- amorphous In-Ga-Zn-O (In:Ga:Zn = 1:3:2), O atom (bonded to 2 Ga and 1 Zn; 2.67 Å from the defect) at interstitial H (charge +1; as a hydroxyl; nearest metals Zn at 2.4 Å, In at 2.5 Å, In at 2.8 Å, Ga at 2.9 Å and Zn at 2.9 Å): HSE06 on r²SCAN geometries (remark: such values missed their lab check; a learned potential made the glass) electric quadrupole coupling constant C_Q of the O-17 nucleus 6.22 MHz